Calculated properties

Compound	Space group	Case	Method	Highest power factor over relaxation time (300 K) [×10¹⁰ W/(m K² s)]	Highest power factor over relaxation time (600 K) [×10¹⁰ W/(m K² s)]	Highest power factor over relaxation time (900 K) [×10¹⁰ W/(m K² s)]
LaB3O6	C2/c	valence-band holes	r2SCAN with spin–orbit coupling	18	27	31